DFT results

formula	space group	theory	V/N [Å3/atom]
InPt5	P-62m	r2SCAN+D3(BJ)	16